DFT results

## amorphous HfO2 bearing 6.7 OH groups per square nanometer, C atom (bonded to 3 H and N; one of 2 alike) of intact adsorbed 1,3-dimethylimidazol-2-ylidene, adsorbed at a surface density of 0.84 × 10¹⁴ per cm²
HSE06 ΔSCF on r2SCAN+rVV10 geometries results
remark: its lab check passed, but had no case like this; one small patch, and a learned potential made the glass
C 1s XPS peak position on a binding-energy scale zeroed at the adsorbate-free surface's vacuum level and calibrated with one measured line: 291.03 eV

## α-cristobalite SiO2(101) with OSiMe3 and OH coverages of 2.4 and 2.4 nm⁻², C atom (in a molecule with no bond to the surface; bonded to 3 H and C) of intact adsorbed EtOH, adsorbed at a surface density of 0.61 × 10¹⁴ per cm²
r2SCAN ΔSCF on r2SCAN+rVV10 geometries results
remark: its lab check passed, but had no case like this; one of several forms of this termination
C 1s XPS peak position on a binding-energy scale zeroed at the adsorbate-free surface's vacuum level and calibrated with one measured line: 289.84 eV

## amorphous Al2O3 with 7.2 OH per nm², C atom (bonded to N and 3 C) of intact adsorbed tBuNH2, coverage 0.90 per nm²
r2SCAN ΔSCF on r2SCAN+rVV10 geometries results
remark: one small patch, and a learned potential made the glass; the surface is metastable, as it has a lower form
C 1s XPS peak position on a binding-energy scale zeroed at the adsorbate-free surface's vacuum level and calibrated with one measured line: 292.03 eV

## H/Ru(0001) (1 ML, fcc hollow), C atom (bonded to H and 2 N; C-N 1.32 to 1.34 Å) of intact adsorbed 1,2,4-triazole, adsorbed at a surface density of 0.99 × 10¹⁴ per cm²
RPBE ΔSCF on r2SCAN+rVV10 geometries results
remark: its lab check passed, but had no case like this; a charge-transfer final state, so the main line may lie higher
C 1s core-level binding energy relative to EF (calibrated against one experimental peak): 286.28 eV

## bare Mo(110), C atom (bonded to H and 2 C, and to Mo of the surface; C-C 1.44 to 1.46 Å, C-surface Mo 2.20 Å; one of 3 alike) of intact adsorbed PhSH, coverage 0.89 per nm²
r2SCAN ΔSCF on r2SCAN+rVV10 geometries results
remark: its lab check passed, but had no case like this; at best metastable, as a reacted form is lower
C 1s core-level binding energy relative to EF (calibrated against one experimental peak): 284.07 eV